Crystal & Symmetry & Method & Cell volume per atom [Å^3/atom] \\
\hline
CsNaIBr & P4/nmm, no. 129 & HSE06 & 43.4 \\